Sn₂SSe₃, nanosheet by HSE06@PBE → calculated E_g (direct) 1.629 eV
Cd5ZnSSe5 (P3m1) by r2SCAN → median photon energy of the optical transitions 5.360 eV
SnW₂Se₈ (P3̄m1) by vdW-DF (remark: doubtful: it includes the strain energy of another functional's geometry) → heat of formation -0.02 eV atom⁻¹
MnFeCoNi (Pmmm) by PET-OMat-S (machine-learned potential) → Debye characteristic temperature from elastic data 451.1 K
Zn4Sb2S (I4/mmm) by PET-MAD-S 1.6 (machine-learned potential) (remark: without LO-TO splitting) → highest phonon wavenumber at q = 0 (without LO–TO splitting) 297 cm^-1
YPd₄Cu₂Si (R3̄m) by HSE06 → atomic volume 15.3 Å³/atom
MgHg₂F₆ (P3̄1m) by r2SCAN → heat of formation -2.27 eV atom⁻¹
Nb₂CuAl₃ (R3̄m) by PBEsol → frequency of the lowest Γ-point optical mode (negative values denote imaginary frequencies) 130.4 cm^-1
Rb₃MnCl₅ (I4/mcm) by HSE06 → calculated energy gap 5.35 eV
La₂SiO₂ (I4/mmm) by r2SCAN → N(E) within ~0.2 eV of E_F 0.755 states/eV per atom
Mg3La3Pt2Pd (P-62m), +0.5% biaxial strain in the (0001) plane by MS1 → calculated energy gap 0.00 eV
Pt₃ZrTeSe₇ (P3m1), under 1 GPa by r²SCAN+D3(BJ) → atomic volume 22.1 Å³/atom
Fe₆Co (R3̄m), under 3 GPa by r2SCAN → atomic volume 11.4 Å³/atom
Cs2MoI6 (P-3m1), on the lattice of Cs2UI6 by HSE06 → maximum site-projected spin moment 1.652 μB
CsRuO₃ (P2₁/c) by optB86b-vdW (remark: not the ground state; doubtful) → maximum site-projected spin moment 0.148 μB
MnRh₂SO₈ (P2/m) by r2SCAN → ⟨d⟩ from the S site to its 6 NNs 1.703 Å